r²SCAN on HSE06 geometries predicts that B incorporated on the Mg sublattice neighboring B incorporated on the Mg sublattice in rock-salt MgO (charge -1, spin 1/2, about C2v symmetry) has a total spin population on the B atoms of 0.64 electrons, a total spin population on the Mg atoms of 0.04 electrons and a total spin population on the O atoms of 0.32 electrons.
HSE06 predicts that B on Si's site next to Mg on Si's site in 4H-SiC (P63mc) (4H polytype, charge 0, spin 3/2, on the quasi-cubic site of Si and the quasi-cubic site of Si, about C1 symmetry) (remark: the ground state is unsure) has a total spin population on the B atoms of 0.00 electrons, a total spin population on the C atoms of 2.74 electrons, a total spin population on the Mg atoms of 0.16 electrons and a total spin population on the Si atoms of 0.10 electrons.
PBEsol on HSE06 geometries predicts that H in an interstitial position neighboring C incorporated on the N sublattice in cubic BN (charge -1, spin 1/2, about Cs symmetry) (remark: this charge is never the stable one) has a total spin population on the B atoms of 0.68 electrons, a total spin population on the C atoms of 0.02 electrons, a total spin population on the H atoms of 0.05 electrons and a total spin population on the N atoms of 0.25 electrons.
PBEsol on HSE06 geometries predicts that Ge incorporated on the Si sublattice neighboring B incorporated on the Si sublattice in β-Si$_{3}$N$_{4}$ (charge 0, spin 1/2, about Cs symmetry) has a total spin population on the B atoms of -0.01 electrons, a total spin population on the Ge atoms of 0.00 electrons, a total spin population on the N atoms of 1.00 electrons and a total spin population on the Si atoms of 0.01 electrons.
HSE06 predicts that Cd incorporated on the Ga sublattice neighboring B incorporated on the Ga sublattice in wurtzite GaN (P6$_{3}$mc) (charge 0, spin 1/2, about C1 symmetry) has a total spin population on the B atoms of -0.01 electrons, a total spin population on the Cd atoms of 0.04 electrons, a total spin population on the Ga atoms of -0.01 electrons and a total spin population on the N atoms of 0.98 electrons.
PBEsol on HSE06 geometries gives a Si-on-Hf antisite neighboring B incorporated on the Si sublattice in zircon-type HfSiO$_{4}$ (charge 0, spin 1/2, about C1 symmetry) (remark: a lower, rearranged state exists) a total spin population on the B atoms of 0.00 electrons, a total spin population on the Hf atoms of -0.01 electrons, a total spin population on the O atoms of 1.00 electrons and a total spin population on the Si atoms of 0.01 electrons.